compound	symmetry	case	method	remark	result
Ni4AuS8	No. 216	In atom occupying an Au lattice site, 1 of 4 replaced	DFT-PBEsol	-	energy of substitution -0.43 eV
ordered GaSe0.625S0.375	No. 156	-	SevenNet-0+D3(BJ) (machine-learned potential)	-	c44 7.08 GPa; Poisson's ratio (Voigt–Reuss–Hill average) 0.279
TiPd4Al3	No. 166	Sn atom occupying an Al lattice site (site 1 of 2), 1 of 12 replaced	PET-OMAD-S (machine-learned potential)	-	energy of substitution 1.15 eV
ordered GaP0.75As0.25	No. 160	neutral P-on-As antisite (site 1 of 2), 48 atoms per supercell, pure elements as reference	DFT-PBEsol	-	energy of formation -0.25 eV
Ni3Cu2(10-11) surface	No. 166	8.5 Å thick	DFT-r2SCAN	-	surface energy 2.22 J/m²
W2RuNi	P4/mmm	-	DFT-PBEsol	-	density of states N(E) averaged over approximately E_F ± 0.4 eV 0.603 states/eV per atom
Ag8Ge	-	(100) film, about 9 Å thick, with Zn for the outermost Ag	DFT-r2SCAN	-	density of states N(E) averaged over approximately E_F ± 0.2 eV 0.232 states/eV per atom
ZnAlNO(100) surface	No. 29	11.0 Å thick	DFT-HSE06	-	IP 6.19 eV
Pd5Ag3	No. 38	-	DFT-PBEsol	-	density of states N(E) averaged over approximately E_F ± 0.4 eV 0.913 states/eV per atom
MgY2Ni	No. 123	Al atom occupying a Ni lattice site, with 25% aluminum	r2SCAN+rVV10	-	density of states N(E) averaged over approximately E_F ± 0.4 eV 0.713 states/eV per atom
ZrNb3N4(11-20) surface	No. 187	7.5 Å thick	DFT-r2SCAN	-	surface energy 2.67 J/m²
Mg2RhAu	No. 123	neutral vacancy on the Rh sublattice, supercell of 32 atoms	mBEEF	-	density of states N(E) averaged over approximately E_F ± 0.4 eV 0.295 states/eV per atom
PdTl2F6	No. 164	-	DFT (LDA)	-	volume 14.3 Å^3/atom
BeZnS2	No. 8	-	DFT-PBEsol	-	electron effective mass 0.40 mₑ
Mo4Al3	No. 139	neutral vacancy on the Mo sublattice (next to 5 Al and 9 Mo), 35-atom cell, Al-rich growth conditions	PET-MAD-S 1.6 (machine-learned potential)	-	energy of formation 2.35 eV
Mg2CdSe3	Cc	As substituting for Se (site 3 of 3), 5.56% As	DFT-PBEsol	-	total spin magnetic moment of the cell 1 μB; maximum local spin moment 0.333 μB
SrGeN2(001) surface	No. 14	7.9 Å thick	DFT-HSE06	-	IP 3.82 eV
LaNiGeN	No. 129	neutral vacancy on the La sublattice, supercell of 32 atoms	PBEsol+DMFT	-	highest long-lived on-site d-electron moment in the paramagnetic (PM) phase 0.091 μB; instantaneous d-shell moment (maximum over sites) 0.998 μB
LiMnF4(001) surface	No. 14	13.1 Å thick	DFT-HSE06	-	IP 8.77 eV
AgCu8Se6	R-3	I substituting for Se, 1 in 12	DFT (LDA)	-	density of states N(E) averaged over approximately E_F ± 0.4 eV 0.505 states/eV per atom
stannite Cu2HgGeS4	-	Mo atom occupying a Hg lattice site, 1 of 4 replaced	DFT-r2SCAN	-	lattice parameter a 5.499 angstrom; lattice parameter c 10.47 angstrom; average of the 4 shortest interatomic distances from the doping site 2.314 angstrom; atomic volume change ΔΩ/Ω_0 -0.532 %
Cu2SiSe3(100) surface	No. 44	11.7 Å thick	vdW-DF3-opt1	-	CBM depth below vacuum 4.81 eV
LaPd4Sn2	No. 140	-	DFT-PBEsol	without LO-TO splitting	maximum zone-center phonon frequency (no LO-TO splitting) 219 cm-1
YNiZnSi2	I-4m2	(100) surface, 7.8 Å film	DFT-PBEsol	-	density of states N(E) averaged over approximately E_F ± 0.2 eV 0.530 states/eV per atom